Simulation summary

Calculations on CoCu5 (P2/m) with r2SCAN yield a V/N of 11.4 Å³ per atom.